First-principles data

When a Cl atom (in Cl3HHfLaO2; bonded to Hf and La) of the adsorbed product of the step La-O-H* + HfCl4 → La-O-HfCl3* + HCl (earlier: LaCp3 binds at O-H and loses Cp as CpH, then H2O replaces the grafted group's Cp with OH, releasing CpH (twice)) on α-cristobalite SiO2(101) with 4.9 Q³ silanols/nm² (adsorbed at an areal density of 0.61/nm²) is calculated with PBEsol ΔSCF on r²SCAN+rVV10 geometries (remark: not checked against measurements; the product may have lower forms), the Cl 2p3/2 binding energy shift relative to Cl bonded to Hf in gas-phase HfCl4 is -1.29 eV. When complex of one oxygen vacancy and 2 hydrogen atoms near the a-Al2O3/a-InGaZnO4 interface (5.1 Å deep in a-Al2O3, measured from interface 2) is calculated with r²SCAN (remark: one site in one model; includes a wider rearrangement of the stack; a lower structure may be missing; the passivant doesn't stay bonded at the defect; an unsure charge correction; not checked against measurements), the binding energy (positive if bound) relative to 2 separate atoms of interstitial H 5.2 Å into the amorphous Al2O3, Fermi level at the VBM of amorphous InGaZnO4 is -0.14 eV, the dissociation energy into 2 separate interstitial H atoms 5.2 Å into amorphous Al2O3 (positive if bound), Fermi level at midgap in amorphous InGaZnO4 is -0.14 eV and the H binding energy, positive when bound, referenced to 2 separate H_i 5.2 Å into a-Al2O3, E_F at the CBM of a-InGaZnO4 is -0.14 eV. When the Ge(W) defect in 2H-tungsten diselenide is calculated with r²SCAN+rVV10, the Bader charge on Ge for defect charge state q = +1 is 0.93 e, the Bader charge on Ge for defect charge state q = -1 is 0.78 e and the Bader charge on Ge for defect charge state q = -2 is 0.95 e. When the stepwise complex formation [MoF4(H2O)2]⁻ + F⁻ ⇌ [MoF5(H2O)]²⁻ + H2O in water is calculated with ωB97M-V/SMD//B3LYP-D4 with 12 explicit outer waters (remark: this method missed its lab check; the method's mean absolute error on like measurements is 1.8 log units), the decadic logarithm of the complexation constant at 25 °C is -2.1 and the standard Gibbs energy of reaction (Δ_rG°) at 25 °C is 12.2 kJ mol⁻¹. We ran rev-vdW-DF2 on r²SCAN+rVV10 geometries on Au adatom on a free-standing 1T-HfS2 monolayer containing a single top-layer S vacancy (remark: not checked against measurements) and found that its activation energy for passing through the sheet from above, starting from the landing site is 3.63 eV and its ΔE‡ for upward passage through the sheet, relative to the landing site on the lower face is 0.94 eV. We ran r²SCAN+rVV10 on a free-standing (100) slab of polar orthorhombic (Pca21) Hf0.5Zr0.5O2 with 8 cation layers ([001] polar axis, layer-by-layer Hf/Zr ordering, in-plane lattice vectors relaxed, as-cut reference areas, adsorbate-free, faces assigned by as-cut polarity) (remark: this method missed its lab check; the film left that phase as it relaxed, and what it became depends on the search) and found that its bulk-referenced out-of-plane strain between cation planes 1 and 2 (labeled from the face with positive bound polarization charge) is -6.2 %, its bulk-referenced out-of-plane strain between cation planes 2 and 3 (labeled from the face with positive bound polarization charge) is 4.2 %, its bulk-referenced out-of-plane strain between cation planes 3 and 4 (labeled from the face with positive bound polarization charge) is -6.8 %, its bulk-referenced out-of-plane strain between cation planes 4 and 5 (labeled from the face with positive bound polarization charge) is 3.8 %, its bulk-referenced out-of-plane strain between cation planes 5 and 6 (labeled from the face with positive bound polarization charge) is -6.8 % and its bulk-referenced out-of-plane strain between cation planes 6 and 7 (labeled from the face with positive bound polarization charge) is 4.2 %. We ran RPBE + dilute-defect thermodynamics on Ru2Al3 (I4/mmm) (Al-rich by 0.2 at.%) (remark: the same calculation in r2SCAN missed its lab check on diffusion in compounds; a lower path may exist; uses lower magnetic states in which it wasn't relaxed) and found that its effective diffusion activation energy, Al vacancy mechanism, c direction, 300 °C, including vacancy formation and migration is 4.55 eV, its effective diffusion activation energy, Ru vacancy mechanism, c direction, 300 °C, including vacancy formation and migration is 6.83 eV, its Q_eff ∥ c (300 °C, Ru antisite-vacancy pair, formation + migration) is 8.10 eV, its effective activation energy for divacancy-mediated diffusion along the c axis at 300 °C (formation + migration) is 5.04 eV, its effective activation energy of Al interstitial diffusion along the c axis at 300 °C (formation + migration) is 5.86 eV and its effective activation energy of Ru interstitial diffusion along the c axis at 300 °C (formation + migration) is 7.08 eV. When HfO2:Ba (Pca2₁, 3.12% cation-site substitution, 1.56% of O sites vacant for charge balance) (biaxially strained (+3%) (111) film, one Hf31BaO63 special quasi-random supercell, monodomain state, direction 1 the long axis and direction 3 the polar axis, with P measured from fluorite) is calculated with LDA (remark: not checked against measurements; functionals disagree widely), the e33 is -1.54 C m⁻². When MoOCl3* + Zn* → MoOCl2* + ZnCl* on Mo(110) is calculated with r²SCAN+rVV10//rev-vdW-DF2 (remark: this method puts whole depositions too far uphill), the energy of reaction with all species adsorbed separately is 0.35 eV. When a Ga atom (neighbours O at 1.82, 1.87 and 1.89 Å; nearest metal Ga at 2.83 Å; 1.71 Å from the defect) with the most spin in its sphere at an O vacancy (charge +1; the missing O was bonded to 3 Ga and 1 Zn; nearest metals Ga at 1.7 Å, Ga at 2.1 Å, Ga at 2.1 Å, Zn at 2.7 Å and Ga at 3.5 Å) in amorphous Ga-Zn-O with Ga:Zn = 5:1 is calculated with HSE06 on r²SCAN geometries (remark: not checked against measurements; a learned potential made the glass; this method's Ga and In couplings were 30 to 70% too small in two measured radicals; the isotropic part lacks core polarization; this form is never the stable one in HSE06), the Fermi contact term of the ⁶⁹Ga nucleus is 1595 MHz, the ⁶⁹Ga hyperfine tensor principal component with the smallest absolute value is 1524 MHz, the ⁶⁹Ga hyperfine tensor eigenvalue of second-largest magnitude is 1525 MHz and the largest-magnitude ⁶⁹Ga A-tensor principal component is 1735 MHz. We ran r²SCAN on the intrinsic Frank partial in gallium(III) arsenide (F-43m) (Burgers vector 1/3⟨111⟩, line along ⟨110⟩, fault plane (111), core structure: 5/7 ring, with every atom fourfold, dipole array with cores 17 Å apart) (remark: the same calculation in HSE06 missed its lab check; the cell has little or no gap, so it may not be converged; bands overlap or are partly filled) and found that its E_HOMO − E_VBM(bulk) over both dislocation cores, with bulk E_g = 0.96 eV is 0.48 eV and its energy of the lowest empty state with respect to the top of the bulk valence band, taken over both cores, at a bulk energy gap of 0.96 eV is 0.46 eV. We ran optB88-vdW//rev-vdW-DF2 on CCO on the (111) surface of rhodium (remark: the same calculation in rev-vdW-DF2 missed its lab check) and found that its E_f [CH4(g)/H2O(g)/H2(g) reference] is 2.76 eV. When an O vacancy with added 2 H near the interface of amorphous Al2O3 on amorphous In3GaZn2O8 (5.2 Å into the amorphous Al2O3 from interface 1) is calculated with HSE (remark: one site in one model; one charge is only metastable; this method missed its lab check), the +2/+1 CTL referenced to the VBM of amorphous In3GaZn2O8 is 5.42 eV and the +2/0 CTL referenced to the VBM of amorphous In3GaZn2O8 is 3.46 eV. When adsorbed CH3F on the Ru/Si-terminated (110) surface of CsCl-type RuSi is calculated with r²SCAN+rVV10//rev-vdW-DF2 (remark: the same calculation in rev-vdW-DF2 missed its lab check on binding energies), the G_ads (harmonic), 10 Pa, 200 °C is 0.69 eV, the G_ads (harmonic), 10 Pa, 300 °C is 0.88 eV and the G_ads (harmonic), 10 Pa, 400 °C is 1.07 eV. We ran r²SCAN+rVV10 on the reaction RuO4 → RuO3* + O* at a full inhibitor layer of CF3COOH (bound by CF3COOH → C2O2F3* + ½ H2; 5.6 per nm²) on bare TiN(100) (1.78 nm² cell) (remark: other bonds change too; the inhibitors move aside, over an unknown barrier) and found that its Bader charge of the reacting Ti atom at the transition state is 2.06 e, its Bader charge of the reacting Ru atom at the transition state is 1.91 e and its Bader charge of the reacting O atom at the transition state is -0.91 e. When a Zn atom (bonded to 4 O; 3.42 Å from the defect) at an O vacancy (charge 0; the missing O was bonded to 2 Ga and 1 Zn; nearest metals Ga at 1.4 Å, Ga at 1.4 Å, Zn at 2.1 Å, In at 3.1 Å and Zn at 3.2 Å) in a-InGaZnO (In:Ga:Zn = 1:1:2) is calculated with r²SCAN (remark: such values missed their lab check; a learned potential made the glass), the ⁶⁷Zn C_Q is -18.3 MHz and the electric field gradient asymmetry parameter is 0.52.